Simulation summary

| crystal | space group | case | method | remark | net spin magnetic moment per cell [Bohr magnetons] | largest on-site spin moment [Bohr magnetons] |
|---|---|---|---|---|---|---|
| tetragonal Ti2PbBaO6 | I4mm | Cu_{Pb} defect, 1 in every 4 substituted | GGA-PBEsol | - | 0.997 | 0.524 |
| orthorhombic MoWSe4 | Pmmn | v_{W}⁰ defect, 24-atom supercell | vdW-DF2 | - | 0.001 | 0.000 |
| monoclinic In2GeSiO7 | Cm | Hg_{In} defect, 1 in every 8 substituted | GGA-PBE | - | 1 | 0.152 |
| GeSi9 | R3m | Al substituting for Si (site 9 of 9), 1 in 36 | LDA | doubtful | 0.411 | 0.021 |